Calculated properties

Compound & System & Theory & Remark & Molecular adsorption energy (negative if bound) [eV] \\
\hline
hydroxylated m-ZrO$_2$($\bar{1}$11) slab carrying 4.5 bridging OH per nm² & trichloro(cyclopentadienyl)hafnium adsorbed, slab cell with a surface area of 1.33 nm² & HSE06-D3(BJ)//r²SCAN+rVV10 & not checked against measurements; includes a rearrangement of the surface & -3.31 \\